r2SCAN+U gives monoclinic KScNpCl6 (C2/c, monoclinic) a Vzz at the K nucleus of -0.67 ×10²¹ V/m², a quadrupole asymmetry parameter for potassium of 0.63, a K quadrupolar coupling constant CQ (absolute value) of 0.978 MHz, a highest pure quadrupole resonance frequency of potassium of 0.520 MHz, a Vzz at the Sc nucleus of 3.52 ×10²¹ V/m² and a quadrupole asymmetry parameter for scandium of 0.05. r2SCAN+U+rVV10 gives triclinic InSnVF6 (P1, triclinic) a Vzz at the V nucleus of -8.53 ×10²¹ V/m², a quadrupole asymmetry parameter for vanadium of 0.29, a V quadrupolar coupling constant CQ (absolute value) of 10.7 MHz and a highest pure quadrupole resonance frequency of vanadium of 2.28 MHz. DFT (r2SCAN) gives tetragonal Ti4CuZn (P4/mmm, tetragonal) a Vzz at the Cu nucleus of -4.24 ×10²¹ V/m², a quadrupole asymmetry parameter for copper of 0.00, a Cu quadrupolar coupling constant CQ (absolute value) of 22.6 MHz, a highest pure quadrupole resonance frequency of copper of 11.3 MHz, a Vzz at the Zn nucleus of -1.44 ×10²¹ V/m² and a quadrupole asymmetry parameter for zinc of 0.00. r2SCAN+rVV10 predicts that C6H4IN3 (Cmce) has a Vzz at the I nucleus of 131 ×10²¹ V/m², a quadrupole asymmetry parameter for iodine of 0.05, an I quadrupolar coupling constant CQ (absolute value) of 2183 MHz and a highest pure quadrupole resonance frequency of iodine of 654 MHz.